DFT results

Q: What does HSE12 give for the (0 1 0) surface of NiCo₈Fe₂Mn in Cmm2, No. 35 (15.7 Å film)?
A: The density of states N(E) averaged over approximately EF ± 0.2 eV is 0.171 states/eV per atom, the near-EF spin polarization is -0.52 % and the largest on-site spin moment is 3.891 μB.

Q: What does rev-vdW-DF2 give for LaBr₂ (lanthanum dibromide) in R3m, No. 160?
A: The density of states N(E) averaged over approximately EF ± 0.2 eV is 1.497 states/eV per atom and the Fermi velocity averaged over the Fermi surface is 1.067 10⁵ m/s.